substitutional Mg on the Ga site at the As-terminated Al(001)/GaAs(001) interface, 1.56×10¹⁴ per cm²
functional: hybrid DFT (HSE06)
remark: the reference site may not be converged; an idealized interface; the same calculation in r2SCAN failed its lab check on Si and Ge
ΔE$_{seg}$ (GaAs bulk → interface): -0.62 eV

Be in Ti at 500 K
functional: DFT (r2SCAN)
segregation free energy at grain boundaries (ΔF$_{seg}$): -0.309 eV
E$_{seg}$,min: -0.392 eV
volume change per dissolved impurity atom: -8.346 Å^3

Ag(100) (Fm$\bar{3}$m) covered by ZrO$_2$(110) (P2$_1$/c)
functional: r2SCAN+rVV10
remark: an idealized interface; this method failed its lab check
reciprocal of the relaxed-ion interface capacitance per unit area: 1.7 m²/F
excess equivalent oxide thickness Δt$_{eq}$ with ions relaxed in the field: 0.6 angstrom

TaIr$_3$ deposited on SiGe(001)
functional: r2SCAN with HSE06 band edges
remark: this method failed its lab check
n-SBH: 0.72 eV
p-SBH: 0.31 eV

AuRe electrode on amorphous ZrO$_2$
functional: DFT (r2SCAN)
remark: a learned potential made the glass
work function of the separated electrode: 4.693 eV
W$_{sep}$ (unrelaxed): 0.614 J m-2

Fm-3m Co2MnAl(110) on P-43m Cu3TaS4(110)
functional: r2SCAN+rVV10 with HSE06 band edges
remark: this method failed a lab check: a barrier's change between two metals on one substrate
n-SBH: 1.40 eV
p-SBH: 1.44 eV

Fm-3m TiC(100) on Fm-3m SnF3(100)
functional: r2SCAN+rVV10 with HSE06 band edges
remark: this method failed a lab check: a barrier's change between two metals on one substrate
n-SBH: 2.14 eV
p-SBH: 1.83 eV

GaAs/ZnSe$_{0.75}$Te$_{0.25}$ heterojunction (substrate: GaAs(110))
functional: HSE06 + spin-orbit coupling
band offset VBM(GaAs) − VBM(ZnSe$_{0.75}$Te$_{0.25}$): 0.480 eV
theoretical bandgap of GaAs: 1.304 eV
theoretical bandgap of ZnSe$_{0.75}$Te$_{0.25}$: 1.953 eV